Calculations on LT-lithium cobalt oxide with r2SCAN+U yield a magnetic moment of 0.00 μ_B/atom. With r2SCAN+rVV10, we obtain for orthorhombic rubidium lithium iodide RbLi2I3 (Pmn2_1) a mean atomic volume of 38.1 Å³ per atom.